Simulation summary

Within HSE06 ΔSCF on r2SCAN+rVV10 geometries, a surface Hf atom (bonded to 3 O and 4 F, and to N of the adsorbate; 1.8 Å below the adsorbate-free surface's top heavy atom) beside intact adsorbed NMe3 on monoclinic HfO2(-111) fluorinated to 18.3 F atoms/nm² (coverage = 0.76/nm2) (remark: its lab check passed, but had no case like this; the surface is metastable, as it has a lower form; its calibration, in a metal, may not carry over; a bond of the surface opens; less sure for a transition metal in a compound) is found to have an EB(Hf 4f7/2) (adsorbate-free surface E_vac = 0, calibrated to one experimental line) of 25.01 eV.